GGA-PBEsol run on rhombohedral Ga1 O6 Sc3 (R3), at p = 10 GPa finished: electron effective mass = 0.82 m0
GGA-PBEsol run on PbFCl-type ZrOS, -1.2% isotropic strain within the (110) plane finished: electron effective mass = 0.39 m0